{"formula": "one H2O molecule on free-standing monolayer h-BN with a four-atom hole (one N and its three neighbours) whose 6 rim atoms are replaced by O", "case": "at the transition state for passing through", "xc": "r²SCAN+rVV10", "harmonic frequency of the adsorbate's highest mode (frozen substrate) [cm⁻¹]": 3924, "2nd highest harmonic vibrational frequency of the guest (sheet fixed) [cm⁻¹]": 3859, "3rd highest guest harmonic frequency in the rigid-membrane approximation [cm⁻¹]": 1600, "4th highest harmonic vibrational frequency of the guest with the sheet fixed [cm⁻¹]": 563, "5th highest harmonic vibrational frequency of the guest with the sheet fixed [cm⁻¹]": 511, "6th highest harmonic vibrational frequency of the guest with the sheet fixed [cm⁻¹]": 397}
{"formula": "one H2O molecule on free-standing single-layer graphene with one O-substituted nanopore (six C atoms of one ring removed, 6 edge C → O)", "case": "at the transition state for permeation", "xc": "r²SCAN+rVV10", "7th highest harmonic vibrational frequency of the guest with the sheet fixed [cm⁻¹]": 216, "8th highest harmonic vibrational frequency of the guest with the sheet fixed [cm⁻¹]": 198}